DFT results

Formula & Space group & Functional & Spin magnetic moment μ$_S$ on the cerium atom [μB] \\
\hline
AsCeRh & Pnma & vdW-DF2 & 0.65 \\